barium-doped Hf0.75Zr0.25O2 in the polar Pca2_1 phase, Ba on 6.25% of cation sites with compensating V_O on 3.12% of O sites, fully relaxed (zero stress), one Hf23Zr7Ba2O62 SQS realization, single ferroelectric domain, Voigt axes 1 ∥ long lattice vector and 3 ∥ P counted from fluorite by LDA (remark: not checked against measurements) -> elastic constant C44 89 GPa, elastic constant C55 86 GPa, elastic constant C66 111 GPa
polar orthorhombic HfO2 (space group Pca2_1) with compensating V_O on 3.12% of O sites and La on 12.5% of cation sites, the dopants filling adjacent cation planes normal to the b axis in turn, 0 GPa, relaxed Hf28La4O62 supercell, single domain, 1-axis on the long axis, 3-axis on the polarization vector as defined from cubic fluorite by PBEsol (remark: not checked against measurements) -> elastic constant C44 80 GPa, elastic constant C55 69 GPa, elastic constant C66 93 GPa